Relaxed structures from a DFT study of interstitial O in a stack of amorphous HfO2 and amorphous SiO2 between TiN(001) electrodes with 1.7 more O per nm²

They can include metastable forms and reference structures, such as a clean host or a free molecule. Learned potentials proposed many of the starting structures, and made any amorphous part.

A periodic cell (Hf35N65O123Si24Ti65), relaxed in r2SCAN:
312
Lattice="10.79 0 0 0 10.79 0 -0.2897 2.055 31.5144" pbc="T T T"
N 6.373 0.296 0.049
N 3.92 1.947 0.049
N 5.525 4.421 0.021
N 0.556 7.725 0.01
N 8.849 9.414 0.04
N 2.23 10.224 0.038
N 8.047 2.743 0.107
Ti 3.476 4.017 0.142
N 9.691 5.277 0.073
Ti 0.993 5.696 0.136
Ti 5.107 6.495 0.143
N 7.176 6.883 0.07
Ti 2.635 8.145 0.143
N 4.675 8.554 0.061
Ti 4.3 10.633 0.08
Ti 5.95 2.333 0.166
Ti 6.404 0.268 2.146
N 8.465 0.692 2.101
Ti 10.538 1.103 2.081
N 1.802 1.519 2.082
Ti 3.852 1.91 2.132
N 5.968 2.343 2.129
Ti 8.1 2.753 2.119
N 10.118 3.179 2.086
Ti 1.362 3.543 2.129
N 3.467 4.006 2.118
N 7.622 4.829 2.104
Ti 9.658 5.251 2.123
N 0.968 5.67 2.106
Ti 3.045 6.083 2.124
N 5.133 6.502 2.12
Ti 7.236 6.926 2.121
N 9.275 7.336 2.09
Ti 0.51 7.776 2.136
N 2.624 8.168 2.116
N 6.8 8.99 2.094
Ti 8.865 9.415 2.112
N 0.142 9.83 2.074
Ti 2.196 10.275 2.113
N 4.301 10.65 2.121
Ti 5.587 4.429 2.161
Ti 4.733 8.594 2.153
N 10.53 1.111 4.234
Ti 5.965 2.338 4.221
N 8.041 2.762 4.247
N 1.387 3.592 4.228
Ti 3.458 4.009 4.222
N 5.549 4.424 4.238
N 9.691 5.256 4.227
Ti 0.985 5.68 4.207
N 3.053 6.089 4.246
Ti 5.123 6.503 4.215
N 7.212 6.913 4.241
N 0.562 7.756 4.224
Ti 2.634 8.165 4.229
N 4.726 8.578 4.242
Ti 6.809 9 4.23
N 8.87 9.409 4.22
Ti 4.3 10.658 4.244
N 6.386 11.061 4.244
Ti 8.455 0.696 4.294
Ti 1.812 1.519 4.29
N 3.877 1.935 4.255
Ti 10.107 3.173 4.276
Ti 7.629 4.832 4.268
Ti 9.282 7.331 4.264
Ti 0.148 9.833 4.251
N 2.221 10.246 4.256
N 5.958 2.345 6.343
Ti 1.364 3.604 6.338
N 3.459 4.018 6.322
Ti 5.549 4.431 6.312
Ti 9.687 5.261 6.316
N 0.977 5.683 6.343
N 5.139 6.503 6.321
Ti 0.569 7.761 6.317
N 2.652 8.171 6.338
Ti 4.744 8.575 6.325
Ti 8.884 9.402 6.327
Ti 6.388 11.046 6.343
N 8.455 0.69 6.376
Ti 10.533 1.1 6.369
N 1.802 1.527 6.38
Ti 3.878 1.949 6.411
Ti 8.024 2.772 6.388
N 10.098 3.179 6.388
N 7.62 4.837 6.363
Ti 3.077 6.096 6.387
Ti 7.198 6.91 6.383
N 9.288 7.33 6.373
N 6.811 8.992 6.388
N 0.156 9.828 6.375
Ti 2.224 10.239 6.405
N 4.307 10.651 6.368
Ti 8.43 0.652 8.439
Ti 1.755 1.579 8.436
Ti 5.935 2.356 8.423
Ti 10.111 3.234 8.438
N 1.354 3.636 8.449
Ti 3.447 4.037 8.369
N 5.526 4.431 8.363
Ti 7.611 4.794 8.445
N 9.699 5.25 8.405
Ti 0.923 5.706 8.427
Ti 5.168 6.517 8.389
N 0.579 7.76 8.428
Ti 2.663 8.17 8.413
N 4.771 8.591 8.397
N 8.895 9.399 8.409
Ti 4.374 10.587 8.38
N 10.533 1.112 8.547
N 3.859 1.932 8.536
N 3.071 6.097 8.515
N 7.23 6.91 8.537
Ti 9.342 7.323 8.457
Ti 6.842 9.049 8.537
Ti 0.126 9.771 8.459
N 6.374 11.055 8.469
N 8.021 2.754 8.602
N 2.269 10.241 8.7
O 2.918 8.092 10.431
O 8.521 0.696 10.487
O 5.842 2.491 10.471
O 3.143 4.035 10.545
O 7.584 4.779 10.492
O 1.015 5.825 10.542
O 5.199 6.466 10.521
O 9.237 7.125 10.523
O 0.199 9.914 10.477
O 1.677 1.926 10.597
O 7.149 8.916 10.602
Hf 3.863 2.11 10.686
O 10.095 3.056 10.675
Hf 3.271 6.127 10.665
Hf 7.187 6.804 10.721
Hf 7.783 2.775 10.912
Hf 2.163 9.812 11.031
Hf 10.599 1.016 11.09
O 3.973 10.853 11.223
Hf 1.039 3.963 11.371
Hf 10.501 7.072 12.006
Hf 7.916 10.149 12.034
O 1.387 8.214 12.355
O 6.821 1.143 12.476
O 1.328 11.116 12.505
O 10.501 5.053 12.599
O 2.631 5.517 12.58
O 9.445 1.096 12.719
O 3.88 2.177 12.738
O 9.379 8.806 12.74
O 7.993 3.479 12.831
O 7.158 6.678 12.833
O 6.114 9.519 12.944
O 5.108 4.52 13.178
Hf 4.928 11.206 13.197
O 1.387 3.181 13.47
Hf 6.883 4.851 13.799
Hf 2.3 7.186 13.81
O 4.171 7.685 13.857
Hf 3.4 3.942 13.981
Hf 8.059 1.751 14.093
O 10.597 6.995 14.156
Hf 6.119 7.916 14.168
Hf 1.847 1.052 14.318
O 3.359 10.378 14.28
O 8.24 10.425 14.402
Hf -0.059 4.682 14.586
Hf 9.84 8.981 14.739
O 5.969 11.642 14.941
O 1.906 5.491 14.974
O 0.223 10.709 15.013
O 3.527 2.105 15.089
O 9.699 2.929 15.051
O 6.815 3.255 15.147
O 6.157 6.172 15.28
O 8.65 5.234 15.449
O 7.999 8.158 15.423
O 1.768 8.364 15.401
O 4.246 4.255 15.828
O 5.532 9.095 15.773
Hf 3.549 9.198 16.116
O 8.199 1.466 16.241
O 1.274 1.997 16.238
Hf 5.15 2.291 16.261
Hf 7.137 10.325 16.278
Hf 10.248 1.108 16.572
O 3.522 7.034 16.556
Hf 8.278 3.552 16.717
O 0.19 5.127 16.672
O 10.322 7.812 16.695
Hf 1.447 6.77 16.797
Hf 5.034 5.713 16.886
Hf 8.539 6.776 16.858
O 9.193 10.072 16.929
O 3.145 10.862 16.976
O 6.285 3.827 17.492
O 6.095 11.586 17.547
O 9.855 2.76 17.765
O 6.715 6.747 17.781
Hf 2.248 1.556 17.997
O 4.118 2.526 18.1
O 8.822 5.091 18.136
O 0.499 11.071 18.134
O 1.498 8.466 18.166
O 6.946 9.286 18.164
Hf 10.335 9.2 18.388
Hf 0.104 4.288 18.56
O 4.149 8.964 18.567
O 1.58 5.841 18.666
O 4.464 6.171 18.782
O 9.113 7.549 18.977
O 1.562 3.137 19.072
Hf 5.701 7.872 19.147
O 7.523 1.971 19.308
Hf 5.823 2.967 19.303
Hf 7.003 10.89 19.39
Hf 2.523 9.13 19.741
O 7.307 4.372 19.839
O 9.003 10.277 19.931
O 2.687 11.28 19.897
Hf 2.934 5.669 20.119
Hf 8.487 6.03 20.105
O 5.274 11.917 20.156
O 0.454 9.247 20.386
O 10.179 4.827 20.524
O 4.596 4.428 20.62
O 6.298 6.539 20.702
O 3.097 7.525 20.707
O 6.279 9.299 20.694
Si 3.88 11.653 20.928
O 6.968 3.951 21.223
Si 10.017 9.987 21.186
Si 5.799 5.17 21.436
O 1.729 5.077 21.604
O 4.085 10.198 21.667
Si 0.272 4.522 21.948
O -0.193 11.274 21.936
O 3.715 2.099 21.957
O 8.431 6.264 22.035
Si 5.635 9.785 22.097
O 0.3 2.942 22.258
O 9.296 9.035 22.286
O 6.454 11.12 22.549
Si 0.394 1.532 23.007
O 5.574 5.208 23.015
O 10.339 5.154 23.254
O 5.608 8.718 23.293
O 1.926 11.937 23.393
Si 8.905 5.876 23.516
Si 3.335 1.899 23.552
O 6.463 2.799 23.598
O 0.628 8.437 23.651
Si 9.8 8.622 23.786
Si 6.161 12.027 23.889
O 3.158 9.19 24.078
Si 6.34 4.321 24.169
O 4.56 11.825 24.179
O 7.823 4.954 24.315
O 9.108 7.268 24.308
O 10.415 12.189 24.42
O 3.213 3.223 24.467
Si 4.58 8.555 24.533
Si 1.727 8.88 24.761
O 4.295 7.001 24.864
O 9.503 9.787 24.856
O 7.052 11.461 25.067
Si 10.517 10.915 25.445
O 5.394 4.292 25.482
O 1.198 10.223 25.466
Si 3.83 3.932 25.814
O 1.929 7.676 25.832
O 5.104 9.193 25.924
O 2.929 5.236 26.128
Si 3.256 6.791 26.116
Si 7.127 11.578 26.691
O 10.212 11.36 26.933
O 7.839 2.209 26.971
O 3.727 3.105 27.178
O 7.839 10.206 27.167
O 5.592 11.727 27.204
O 3.976 7.369 27.458
Si 4.893 8.721 27.489
O 8.196 4.813 27.585
O 8.646 7.502 27.613
O 1.674 12.425 27.652
O 10.16 3.013 27.818
Si 8.56 3.269 27.977
Si 0.089 12.363 28.025
Si 7.889 8.882 28.128
O 6.299 8.472 28.198
O 4.143 9.894 28.341
Si 2.796 2.539 28.389
Si 8.519 6.124 28.526
Si 4.98 11.283 28.637
O 3.904 12.396 29.233
O 2.058 3.521 29.409
O 9.788 5.646 29.436
O 8.077 2.923 29.474
O 8.667 9.29 29.477
O -0.121 11.803 29.498
O 7.326 6.494 29.561
O 6.233 11.076 29.588
Ti 8.141 2.777 31.293
Ti 1.595 3.583 31.279
Ti 9.88 5.277 31.262
Ti 8.947 9.356 31.289
Ti -0.147 11.853 31.342
Ti 7.28 6.851 31.368
Ti 6.497 11.071 31.448
N 10.261 3.193 31.507
N 1.122 5.649 31.504
N 2.76 8.138 31.491

A periodic cell (Hf35N65O123Si24Ti65), relaxed in r2SCAN:
312
Lattice="10.79 0 0 0 10.79 0 -0.2897 2.055 31.5144" pbc="T T T"
N 10.57 1.147 0
N 5.541 4.425 0.025
N 0.573 7.731 0.017
N 8.871 9.422 0.045
N 2.257 10.239 0.042
N 6.393 0.304 0.055
N 3.936 1.952 0.058
N 8.062 2.748 0.107
Ti 3.491 4.024 0.149
N 9.705 5.285 0.082
Ti 1.007 5.701 0.142
Ti 5.123 6.5 0.147
N 7.191 6.888 0.073
Ti 2.652 8.149 0.146
N 4.693 8.561 0.058
Ti 4.319 10.639 0.082
Ti 5.968 2.339 0.173
N 8.478 0.694 2.107
Ti 10.552 1.106 2.084
N 1.816 1.521 2.09
Ti 3.863 1.912 2.139
N 5.981 2.345 2.135
Ti 8.111 2.753 2.123
N 10.131 3.181 2.09
Ti 1.376 3.542 2.135
N 3.479 4.008 2.125
N 7.634 4.831 2.109
Ti 9.669 5.252 2.128
N 0.98 5.671 2.112
Ti 3.057 6.085 2.129
N 5.145 6.504 2.124
Ti 7.248 6.927 2.126
N 9.287 7.338 2.096
Ti 0.524 7.778 2.143
N 2.637 8.171 2.12
N 6.812 8.992 2.099
Ti 8.878 9.418 2.117
N 0.157 9.833 2.08
Ti 2.213 10.281 2.118
N 4.316 10.652 2.126
Ti 6.418 0.27 2.151
Ti 5.599 4.431 2.167
Ti 4.745 8.595 2.156
N 10.537 1.108 4.24
Ti 5.972 2.334 4.226
N 1.394 3.588 4.234
Ti 3.465 4.007 4.228
N 5.556 4.421 4.244
N 9.698 5.252 4.232
Ti 0.992 5.677 4.214
Ti 5.129 6.5 4.221
N 7.219 6.91 4.247
N 0.569 7.753 4.23
Ti 2.641 8.161 4.235
N 4.732 8.575 4.248
Ti 6.816 8.997 4.234
N 8.878 9.406 4.226
Ti 8.462 0.693 4.301
Ti 1.82 1.516 4.301
N 3.883 1.932 4.263
N 8.047 2.759 4.252
Ti 10.113 3.169 4.28
Ti 7.635 4.829 4.275
N 3.059 6.086 4.253
Ti 9.289 7.327 4.27
Ti 0.156 9.831 4.255
N 2.229 10.243 4.262
Ti 4.308 10.654 4.251
N 6.394 11.057 4.25
N 5.959 2.336 6.349
Ti 1.365 3.596 6.345
N 3.459 4.01 6.33
Ti 5.55 4.423 6.318
Ti 9.689 5.252 6.322
N 5.141 6.495 6.329
Ti 0.571 7.752 6.324
N 2.653 8.162 6.346
Ti 4.745 8.567 6.333
Ti 8.884 9.392 6.333
Ti 6.388 11.036 6.35
N 8.456 0.681 6.381
Ti 10.533 1.091 6.374
N 1.803 1.518 6.388
Ti 3.879 1.94 6.419
Ti 8.025 2.764 6.395
N 10.099 3.171 6.393
N 7.62 4.829 6.369
N 0.978 5.674 6.351
Ti 3.078 6.087 6.397
Ti 7.199 6.901 6.39
N 9.289 7.321 6.379
N 6.811 8.983 6.394
N 0.157 9.819 6.381
Ti 2.226 10.229 6.412
N 4.308 10.642 6.375
Ti 8.426 0.639 8.443
Ti 1.747 1.567 8.443
Ti 5.93 2.345 8.43
Ti 10.105 3.22 8.444
Ti 3.444 4.025 8.378
N 5.523 4.418 8.37
Ti 7.609 4.779 8.449
N 9.696 5.236 8.412
Ti 0.92 5.691 8.437
Ti 5.159 6.503 8.399
N 0.575 7.746 8.435
Ti 2.659 8.154 8.421
N 4.767 8.578 8.406
N 8.891 9.385 8.414
Ti 4.37 10.573 8.39
N 3.853 1.918 8.543
N 1.349 3.622 8.455
N 3.065 6.082 8.53
N 7.224 6.894 8.542
Ti 9.338 7.31 8.464
Ti 6.838 9.033 8.545
Ti 0.122 9.757 8.463
N 6.37 11.041 8.474
N 10.527 1.099 8.553
N 8.016 2.74 8.608
N 2.262 10.226 8.708
O 2.904 8.069 10.443
O 5.829 2.476 10.479
O 7.579 4.756 10.499
O 5.184 6.444 10.531
O 9.223 7.102 10.528
O 0.184 9.893 10.479
O 8.507 11.465 10.49
O 1.66 1.911 10.604
O 3.133 4.016 10.557
O 1 5.798 10.559
O 7.138 8.891 10.601
Hf 3.852 2.092 10.692
O 10.077 3.033 10.685
Hf 3.255 6.105 10.683
Hf 7.174 6.777 10.726
Hf 7.772 2.755 10.919
Hf 2.146 9.786 11.034
Hf 10.58 0.993 11.099
O 3.955 10.829 11.212
Hf 1.023 3.934 11.386
Hf 10.468 7.039 12.025
Hf 7.896 10.123 12.037
O 1.362 8.165 12.371
O 6.79 1.109 12.475
O 1.304 11.085 12.497
O 10.471 5.013 12.618
O 2.599 5.471 12.606
O 9.412 1.067 12.726
O 3.838 2.13 12.75
O 9.35 8.774 12.743
O 7.133 6.628 12.838
O 7.958 3.442 12.851
O 6.084 9.478 12.931
O 5.075 4.457 13.167
Hf 4.902 11.16 13.189
O 1.355 3.135 13.467
Hf 6.837 4.808 13.817
Hf 2.266 7.14 13.829
O 4.132 7.649 13.834
Hf 3.364 3.897 13.975
Hf 8.016 1.716 14.099
O 10.52 6.949 14.17
Hf 6.086 7.875 14.158
Hf 1.816 1.022 14.308
O 3.328 10.344 14.273
O 8.189 10.377 14.385
Hf -0.132 4.648 14.604
Hf 9.798 8.944 14.756
O 5.927 11.611 14.935
O 1.811 5.443 15.014
O 0.196 10.683 14.989
O 3.486 2.073 15.102
O 9.648 2.876 15.062
O 6.756 3.207 15.183
O 6.075 6.136 15.245
O 7.962 8.087 15.446
O 1.717 8.334 15.396
O 8.558 5.149 15.478
O 4.196 4.238 15.818
O 5.486 9.052 15.761
Hf 3.501 9.17 16.11
O 1.234 1.989 16.221
Hf 7.093 10.277 16.245
O 8.152 1.407 16.261
Hf 5.086 2.274 16.268
O 3.462 7.005 16.539
Hf 10.221 11.864 16.546
O 0.007 5.182 16.722
O 10.284 7.793 16.671
Hf 8.198 3.466 16.776
Hf 1.389 6.734 16.803
O 9.172 10.021 16.846
Hf 4.99 5.706 16.871
Hf 8.548 6.683 16.873
O 3.087 10.839 16.96
O 6.204 3.888 17.525
O 6.013 11.556 17.515
O 6.689 6.757 17.724
O 9.838 2.718 17.754
Hf 2.207 1.548 17.98
O 4.058 2.547 18.107
O 6.919 9.324 18.137
O 0.466 11.012 18.095
O 8.666 4.941 18.247
O 1.435 8.411 18.156
Hf 10.261 9.147 18.335
O 4.089 8.955 18.517
Hf 0.05 4.245 18.599
O 1.584 5.753 18.638
O 4.466 6.178 18.782
O 9.09 7.43 18.95
O 1.468 3.06 19.09
Hf 5.7 7.931 19.084
O 7.444 2.117 19.202
Hf 5.751 3.107 19.341
Hf 6.911 10.995 19.313
Hf 2.451 9.165 19.683
O 8.865 10.225 19.781
O 2.691 11.284 19.866
Hf 2.933 5.737 20.116
Hf 8.397 5.907 20.108
O 5.231 12.062 20.195
O 0.355 9.264 20.326
O 7.013 4.336 20.573
O 10.147 4.76 20.563
O 6.22 9.417 20.622
O 4.559 4.494 20.712
O 6.28 6.691 20.655
O 3.021 7.598 20.69
Si 3.824 11.709 20.944
Si 9.896 10.044 21.033
Si 5.876 5.253 21.335
O 10.291 11.601 21.373
O 1.736 5.103 21.565
O 4.098 10.298 21.714
O 3.536 2.118 21.984
Si 0.295 4.576 21.976
O 8.434 6.292 22.008
Si 5.656 9.88 22.068
O 0.68 11.277 22.223
O 9.293 9.248 22.297
O 0.358 3.046 22.475
O 6.539 11.183 22.509
O 5.812 5.23 22.932
O 10.431 5.348 23.236
Si 0.617 1.727 23.324
O 5.639 8.808 23.261
Si 8.963 5.984 23.492
Si 3.495 2.099 23.629
O 6.646 2.857 23.569
O 0.629 8.492 23.625
Si 9.813 8.741 23.762
Si 6.308 12.094 23.859
O 2.057 12.324 24.005
Si 6.511 4.379 24.147
O 3.175 9.255 24.069
O 9.076 7.399 24.242
O 4.708 11.963 24.159
O 7.988 5.003 24.333
O 3.579 3.526 24.358
Si 4.616 8.643 24.505
O 10.379 12.225 24.517
Si 1.74 8.907 24.732
O 4.353 7.084 24.839
O 9.514 9.831 24.902
O 7.156 11.492 25.05
O 5.63 4.414 25.515
O 1.208 10.224 25.481
Si 10.537 10.927 25.513
Si 4.056 4.065 25.825
O 1.952 7.674 25.769
O 5.149 9.286 25.891
Si 3.319 6.873 26.096
O 3.099 5.308 26.198
Si 7.212 11.615 26.676
O 7.936 2.239 26.951
O 10.282 11.359 27.012
O 3.83 3.134 27.115
O 7.903 10.239 27.167
O 5.684 11.789 27.196
O 3.996 7.493 27.435
Si 4.94 8.819 27.459
O 8.248 4.835 27.593
O 8.685 7.526 27.62
O 1.749 12.484 27.642
O 10.23 3.046 27.842
Si 8.626 3.295 27.98
Si 7.931 8.913 28.125
Si 0.173 12.404 28.052
O 6.337 8.523 28.17
Si 2.884 2.608 28.348
O 4.196 9.988 28.313
Si 8.554 6.149 28.533
Si 5.053 11.355 28.624
O 3.985 12.477 29.214
O 2.136 3.576 29.381
O 8.118 2.93 29.468
O 9.815 5.669 29.452
O 8.696 9.311 29.484
O -0.033 11.843 29.524
O 7.35 6.519 29.558
O 6.284 11.11 29.592
Ti 8.158 2.781 31.288
Ti 1.631 3.597 31.251
Ti 9.897 5.28 31.276
Ti 8.967 9.366 31.296
Ti 7.296 6.859 31.369
Ti -0.123 11.867 31.362
N 1.142 5.651 31.509
N 2.774 8.144 31.496
Ti 6.515 11.076 31.455

A periodic cell (Hf35N65O123Si24Ti65), relaxed in r2SCAN:
312
Lattice="10.79 0 0 0 10.79 0 -0.2897 2.055 31.5144" pbc="T T T"
N 10.576 1.146 -0.002
N 5.55 4.424 0.033
N 0.575 7.728 0.014
N 8.869 9.409 0.04
N 2.257 10.226 0.031
N 6.398 0.297 0.055
N 3.946 1.951 0.055
N 8.069 2.748 0.112
Ti 3.5 4.02 0.148
N 9.712 5.284 0.083
Ti 1.017 5.702 0.145
N 7.199 6.885 0.091
Ti 2.664 8.147 0.147
N 4.694 8.554 0.077
Ti 4.319 10.636 0.077
Ti 5.978 2.338 0.17
Ti 5.128 6.496 0.155
N 8.494 0.691 2.104
Ti 10.564 1.104 2.068
N 1.828 1.522 2.079
Ti 3.877 1.917 2.135
N 5.997 2.346 2.131
Ti 8.131 2.758 2.132
N 10.145 3.184 2.095
Ti 1.388 3.546 2.134
N 3.494 4.009 2.128
N 7.649 4.831 2.117
Ti 9.686 5.259 2.126
N 0.994 5.672 2.117
Ti 3.071 6.082 2.135
N 5.16 6.504 2.136
Ti 7.267 6.927 2.141
N 9.302 7.337 2.107
Ti 0.529 7.769 2.143
N 2.65 8.168 2.118
N 6.826 8.991 2.099
Ti 8.893 9.414 2.117
N 0.167 9.831 2.072
Ti 2.219 10.279 2.125
N 4.329 10.652 2.116
Ti 6.436 0.268 2.153
Ti 5.612 4.433 2.17
Ti 4.765 8.591 2.16
N 10.561 1.111 4.233
N 3.909 1.938 4.248
Ti 6.003 2.342 4.23
N 8.075 2.762 4.25
N 1.419 3.597 4.238
Ti 3.492 4.018 4.231
N 9.723 5.257 4.244
Ti 1.013 5.686 4.211
Ti 5.153 6.505 4.241
N 0.593 7.755 4.237
Ti 2.667 8.16 4.238
Ti 6.84 8.997 4.233
N 8.902 9.406 4.236
Ti 0.176 9.825 4.234
N 2.252 10.245 4.236
Ti 4.335 10.656 4.233
N 6.418 11.059 4.249
Ti 8.493 0.696 4.302
Ti 1.836 1.523 4.281
Ti 10.136 3.177 4.291
N 5.582 4.426 4.252
Ti 7.663 4.832 4.283
N 3.083 6.093 4.262
N 7.244 6.914 4.261
Ti 9.313 7.328 4.294
N 4.758 8.578 4.253
N 6 2.343 6.346
Ti 1.402 3.615 6.345
N 3.495 4.026 6.338
Ti 5.582 4.442 6.333
Ti 0.6 7.76 6.335
Ti 4.784 8.571 6.346
Ti 2.262 10.242 6.341
Ti 6.431 11.029 6.341
N 8.496 0.683 6.378
Ti 10.574 1.087 6.38
N 1.838 1.531 6.366
Ti 3.911 1.959 6.39
Ti 8.068 2.767 6.371
N 10.137 3.178 6.402
N 7.659 4.836 6.392
Ti 9.732 5.264 6.35
N 1.013 5.688 6.372
Ti 3.102 6.093 6.407
N 5.173 6.506 6.355
Ti 7.242 6.917 6.395
N 9.324 7.326 6.409
N 2.687 8.171 6.364
N 6.846 8.985 6.415
Ti 8.909 9.388 6.351
N 0.195 9.821 6.389
N 4.344 10.652 6.369
Ti 8.479 0.638 8.441
Ti 1.801 1.547 8.415
Ti 6.008 2.352 8.43
N 1.397 3.644 8.434
Ti 3.474 4.074 8.399
N 5.563 4.429 8.373
N 9.743 5.244 8.438
Ti 5.191 6.523 8.439
N 0.617 7.755 8.448
N 4.801 8.6 8.431
N 8.944 9.387 8.43
N 2.297 10.258 8.424
Ti 4.373 10.586 8.395
N 3.907 1.946 8.482
Ti 10.148 3.238 8.464
Ti 7.652 4.772 8.493
Ti 0.98 5.716 8.493
Ti 9.376 7.315 8.518
Ti 2.69 8.205 8.473
Ti 0.233 9.757 8.518
N 6.41 11.037 8.452
N 10.579 1.087 8.565
N 8.072 2.741 8.585
N 3.108 6.117 8.59
N 7.262 6.9 8.578
Ti 6.864 9.047 8.648
O 5.931 2.432 10.392
O 8.531 11.427 10.444
O 1.724 1.931 10.549
O 3.194 4.065 10.55
O 7.611 4.736 10.502
O 5.219 6.471 10.522
O 2.852 8.15 10.477
O 0.522 9.883 10.489
Hf 3.896 2.078 10.617
O 1.078 5.806 10.602
O 9.274 7.083 10.597
O 7.17 8.88 10.614
O 10.129 3.044 10.663
Hf 3.277 6.195 10.829
Hf 7.221 6.746 10.823
Hf 10.632 0.973 10.997
Hf 7.839 2.694 11.036
O 3.931 10.851 11.071
Hf 1.102 3.918 11.431
Hf 2.277 9.727 11.668
Hf 7.936 10.167 12.099
Hf 10.477 7.034 12.169
O 6.839 1.179 12.474
O 4.267 2.285 12.547
O 1.094 11.195 12.508
O 9.351 1.161 12.603
O 1.434 8.011 12.635
O 10.581 4.997 12.703
O 2.651 5.414 12.697
O 9.452 8.87 12.742
O 8 3.512 12.902
O 7.222 6.671 12.899
O 6.133 9.56 12.968
O 5.196 4.595 13.114
O 1.632 2.972 13.288
Hf 4.937 11.283 13.268
O 4.284 7.538 13.418
O 3.141 10.309 13.612
Hf 3.554 3.781 13.803
Hf 6.896 4.847 13.934
Hf 8.087 1.764 14.148
Hf 2.528 7.056 14.068
Hf 6.054 7.938 14.179
Hf 1.781 1.05 14.282
O 10.145 6.932 14.253
O 8.245 10.411 14.383
O 3.677 1.83 14.744
Hf 10.433 4.795 14.727
Hf 9.763 8.989 14.835
O 9.75 2.852 14.974
O 0.192 10.713 14.992
O 5.994 11.539 14.966
O 1.57 5.517 15.105
O 6.729 3.159 15.247
O 5.999 6.183 15.24
O 1.787 8.439 15.392
O 8.452 5.108 15.581
O 7.925 8.162 15.568
O 4.123 4.089 15.748
O 5.335 9.054 15.787
O 1.332 2.009 16.181
O 3.438 6.901 16.217
O 8.212 1.391 16.253
Hf 4.975 2.089 16.295
Hf 7.121 10.256 16.313
Hf 10.265 1.099 16.538
Hf 3.429 9.172 16.579
O 10.349 7.899 16.733
O 3.311 11.111 16.744
O 10.595 5.385 16.829
Hf 4.955 5.629 16.827
Hf 1.341 6.807 16.826
O 9.223 10.08 16.91
Hf 8.013 3.325 17.023
Hf 8.606 6.692 16.954
O 6.063 3.951 17.547
O 6.048 11.558 17.509
O 9.894 2.773 17.713
O 6.678 6.727 17.716
Hf 2.181 1.611 18.024
O 1.795 8.572 17.993
O 4.038 2.544 18.143
O 0.565 11.06 18.087
O 6.991 9.355 18.217
O 8.587 4.902 18.324
O 4.174 9.06 18.505
Hf 10.429 9.182 18.488
Hf -0.022 4.333 18.619
O 4.326 6.273 18.63
O 1.481 5.878 18.659
O 7.47 2.271 18.875
O 1.495 3.194 19.019
O 9.121 7.376 18.951
Hf 5.738 7.951 19.049
Hf 5.699 3.093 19.33
Hf 7.146 11.056 19.449
O 9.123 10.159 19.741
O 2.729 11.373 19.845
Hf 2.528 9.182 19.894
Hf 2.885 5.76 20.097
Hf 8.335 5.918 20.123
O 0.654 9.001 20.216
O 5.335 12.036 20.185
O 6.95 4.28 20.592
O 4.499 4.512 20.579
O 10.078 4.785 20.566
O 6.241 6.646 20.581
O 6.251 9.382 20.635
O 3.243 7.549 20.733
Si 3.911 11.706 20.907
O 8.008 11.613 21.224
Si 5.807 5.231 21.279
Si 9.238 10.593 21.346
O 3.997 10.175 21.533
O 1.644 5.169 21.557
O -0.176 11.296 21.846
O 3.735 2.097 21.995
Si 0.219 4.57 21.969
O 8.31 6.246 22.035
Si 5.532 9.716 22.039
O 0.31 2.998 22.294
O 9.025 9.29 22.324
O 6.114 11.029 22.724
O 5.638 5.194 22.864
Si 0.362 1.543 22.959
O 5.461 8.548 23.138
O 10.28 5.223 23.262
O 1.889 11.944 23.357
O 6.416 2.785 23.55
Si 8.827 5.921 23.513
Si 3.257 1.958 23.576
O 0.485 8.518 23.557
Si 9.657 8.737 23.719
O 3.066 9.155 23.981
Si 6.032 12.05 23.96
Si 6.304 4.32 24.08
O 8.993 7.355 24.232
O 7.773 4.97 24.324
O 3.046 3.32 24.428
Si 4.483 8.493 24.425
O 4.446 11.986 24.37
O 10.373 12.185 24.371
Si 1.619 8.882 24.66
O 4.18 6.958 24.811
O 9.439 9.817 24.902
O 7.023 11.518 25.079
O 5.3 4.324 25.36
O 1.162 10.225 25.419
Si 10.491 10.934 25.421
O 1.809 7.66 25.724
Si 3.753 3.968 25.762
O 5.047 9.177 25.793
Si 3.142 6.807 26.069
O 2.853 5.249 26.176
Si 7.147 11.618 26.689
O 10.223 11.403 26.914
O 7.876 2.237 26.978
O 3.72 3.115 27.127
O 7.845 10.243 27.178
O 5.624 11.778 27.222
O 3.876 7.44 27.383
Si 4.853 8.748 27.375
O 8.21 4.832 27.601
O 8.649 7.519 27.604
O 1.691 12.428 27.663
O 10.19 3.04 27.849
Si 8.589 3.292 27.983
Si 0.106 12.377 28.019
O 6.269 8.464 28.075
Si 7.858 8.89 28.091
O 4.145 9.927 28.259
Si 2.822 2.555 28.363
Si 8.528 6.151 28.525
Si 4.987 11.291 28.619
O 3.927 12.416 29.222
O 2.092 3.533 29.403
O 9.798 5.675 29.441
O 8.099 2.935 29.482
O 8.617 9.28 29.47
O -0.111 11.804 29.495
O 7.338 6.528 29.566
O 6.215 11.042 29.6
Ti 8.162 2.78 31.291
Ti 1.623 3.589 31.258
Ti 9.904 5.288 31.255
Ti 8.953 9.359 31.26
Ti -0.119 11.844 31.334
Ti 7.302 6.856 31.376
Ti 6.517 11.07 31.446
N 1.147 5.652 31.502
N 2.785 8.143 31.501
